First-principles data

Formula; System; Method; Remark; (-1/+1) level's depth below the conduction band minimum [eV]
chlorine-on-oxygen substitutional defect in InGaZnO4 (amorphous, 3 K/ps cooling); O site, originally CN = 3 with r(O–Ga) = 1.89, 1.89, 1.92 Å; r2SCAN meta-GGA; "a learned potential made the glass; not checked against measurements; one site in one model; includes a lasting rearrangement of the glass"; -0.93